First-principles data

Q: What does HSE06 on r²SCAN geometries give for a Zn atom (bonded to 4 O; 2.41 Å from the defect) at interstitial H (charge +1; as a hydroxyl; nearest metals Zn at 2.1 Å, Zn at 2.4 Å, In at 2.6 Å, In at 2.7 Å and Zn at 2.7 Å) in In-Zn-O in the amorphous phase (In:Zn at. ratio 1:3) (remark: such values missed their lab check; a learned potential made the glass; includes a lasting rearrangement of the glass)?
A: The C_Q (e²qQ/h) of ⁶⁷Zn is 14.5 MHz.

Task: estimate the RPBE//rev-vdW-DF2 result for surface decomposition of SiBr₃N(CH₃)₂* to SiBr₂N(CH₃)₂* + Br* on the Si termination of tetragonal-phase MoSi₂(112) (remark: the reactant is unbound in this method, so this means little).
Answer: activation barrier relative to the adsorbed reactant 0.68 eV

Q: What does PBEsol ΔSCF on r²SCAN geometries give for a Ta atom (bonded to 1 O at 1.85 Å and 5 N at 2.06 to 2.31 Å; in the electrode's outer plane) in a stack of TaN(001)/amorphous Al₂O₃/TaN(001) with an excess of 4.8 O atoms nm⁻² (remark: atoms' shifts narrowly missed their lab check; one small model of the interface; the stack has a lower, rebuilt form)?
A: The Ta 4f chemical shift with respect to TaF₅ vapour (solid's binding energy from the Fermi level, vapour's from the vacuum level) is -10.67 eV, the Ta 4f core-level shift relative to the mean binding energy inside the electrode is 0.61 eV, the initial-state contribution to the Ta 4f core-level shift relative to the mean line inside the electrode is 0.41 eV and the Ta 4f ΔBE (screening contribution, vs. electrode-interior average) is 0.20 eV.

Q: What does RPBE//rev-vdW-DF2 give for H abstraction from CH₃OH* to give CH₃O* and H* on Ru(0001) bearing 1.3 PhEt per nm² (1.59 nm² cell, PhEt: ethylbenzene) (remark: not checked against measurements)?
A: The ΔE_r (each adsorbed species calculated separately) is -0.40 eV.

Task: estimate the DD-RSH-CAM result for the Cr(Ga) defect in corundum-type Ga₂O₃.
Answer: nearest-neighbor Cr-O distance (charge state +2) 1.78 Å, chromium displacement from the lattice site in the +2 charge state 0.20 Å, nearest-neighbor Cr-O distance (charge state +1) 1.84 Å, chromium displacement from the lattice site in the +1 charge state 0.06 Å, nearest-neighbor Cr-O distance (charge state 0) 1.97 Å and chromium displacement from the lattice site in the 0 charge state 0.08 Å

Task: estimate the HSE06-D3(BJ)//r²SCAN+rVV10 result for the reaction Si* + F* + Ga(NMe2)3(g) → Si(NMe2)* + GaF(NMe2)2(g) at a top Si atom (originally bonded to 3 O and 1 F) on alpha-cristobalite SiO₂ (101) surface bearing 4.9 F per square nanometre (1.63 nm² supercell) (remark: not checked against measurements).
Answer: energy change on ligand uptake -0.12 eV

Task: estimate the r²SCAN+rVV10 result for a C atom (bonded to 3 H and C; one of 2 alike) of intact adsorbed AlMe2(OiPr) on Ir(111) slab with a p(2×2) array of O adatoms in threefold fcc positions (¼ monolayer) (surface concentration Γ = 0.98 nm⁻²) (remark: at best metastable, as a reacted form is lower).
Answer: C–H bond length 1.09 Å, interatomic distance between bonded C atoms 1.52 Å and height above the topmost non-hydrogen atom of the adsorbate-free surface 2.7 Å

Task: estimate the r²SCAN+rVV10 result for a surface Hf atom (bonded to 3 O and 3 F, and to O of the adsorbate; 2.5 Å below the adsorbate-free surface's top heavy atom) beside reacted acetic acid (split into C2H3O2 (on Hf) and H (on O)) on am-HfO₂ with a surface F concentration of 6.7 at./nm² (surface concentration Γ = 0.84 nm⁻²) (remark: one small patch, and a learned potential made the glass; the surface is metastable, as it has a lower form; other products may be lower).
Answer: shortest Hf–O bond length 2.02 Å, longest Hf–O bond length 2.17 Å, shortest Hf–F bond length 2.11 Å, longest Hf–F bond length 2.25 Å and Hf–O bond length to the adsorbate 2.13 Å

Q: What does HSE06 on r²SCAN geometries give for an In atom (bonded to 6 O at 2.15 to 2.24 Å) in InGaZnO₄ in the amorphous phase (quenched, defect-free, sample ID 1) (remark: such values missed their lab check, which had only other elements; a learned potential made the glass)?
A: The ¹¹⁵In nuclear quadrupole coupling constant (C_Q) is -142 MHz.

Q: What does HSE06 + Boltzmann transport with a constant relaxation time give for BaMg2 in P63/mmc (r2SCAN structure) (remark: the same calculation in r2SCAN missed its lab check on Hall coefficients for a constant mean free path; so anisotropic that a polycrystal's value can lie far from the mean)?
A: The ordinary Hall effect (OHE) coefficient in a weak a-axis magnetic field at 295 K (negative for electrons) is 5.92 ×10⁻¹⁰ m³/C, the normal Hall coefficient at 295 K in a weak magnetic field parallel to c (negative for n-type conduction) is 4.84 ×10⁻¹⁰ m³/C and the direction-averaged ordinary low-field Hall coefficient R_H at 295 K (negative for electrons) is 5.56 ×10⁻¹⁰ m³/C.

Task: estimate the ωB97M-V/SMD//B3LYP-D4 result for the third transition state in the aqueous cleavage of the Si-O bond of Si(OSiH3)2(OH)-OSiH3 (a cluster model of SiO2) by H3PO4 with H3O⁺ (3 further explicit waters, etchant at 1 mol/L, its parts already together, associative path; at this point: Si-O breaks).
Answer: Wiberg bond order (WBO) of the silicon–oxygen bond to the leaving group 0.22, intrinsic atomic orbital partial charge on the central silicon atom 1.90 e and net atomic charge of the leaving O from IAO population analysis -0.86 e

Task: estimate the ωB97M-V//PBE0-D3(BJ) result for the gas-phase reaction Sc(OMe)3 → ScH(OMe)2 + HCHO (remark: not checked against measurements).
Answer: molar enthalpy of reaction, Δ_rH_m, at 298 K 260.5 kJ/mol, ΔG_rxn at 298 K and 1 bar 218 kJ/mol, ΔG_rxn at 500 K and 1 bar 186 kJ/mol and ΔG_rxn at 700 K and 1 bar 153 kJ/mol